{"formula": "O8SiZr3", "sg": "P-43m", "xc": "GW (G₀W₀@PBEsol)", "computed bandgap [eV]": 5.73}
{"formula": "Sb4Sn3", "sg": "Fd-3m", "case": "under an applied pressure of 3 GPa", "xc": "SevenNet-l3i5 (machine-learned potential)", "enthalpy relative to the P63/m phase [meV/atom]": 150.4}